DFT results

Formula; Case; Method; Remark; Longest C-O bond length within the adsorbate [Å]; Al-H bond length within the adsorbate [Å]
AlH2(C5H7O2) on the Al-terminated NiAl(100) surface; acac: acetylacetonate; rev-vdW-DF2; a bond is so stretched that an adsorbate may be little more than its pieces; 1.49; 1.59